DFT results

| Crystal | Symmetry | System | Theory | Remark | Result |
|---|---|---|---|---|---|
| AgCl6Na2Sb | R3 | Mg_Ag defect, 1/4 substitution | r²SCAN+rVV10 | doubtful: it includes the strain energy of another functional's geometry | substitution energy E_sub -1.82 eV |
| BaFeP | P4/nmm | neutral V_Fe defect, 24 atoms per supercell | HSE06 | - | average DOS within approximately ±0.4 eV of the Fermi level 0.476 states/eV per atom |
| MoNiRu | - | (010) film, ca. 8 Å thick, in the ordered crystal's own setting, outermost Ni sites occupied by Cu | HISS | - | WF 4.72 eV |
| AgCu | P21/m | (001) face, 6.0 Å thin film | r²SCAN | doubtful | WF 4.38 eV |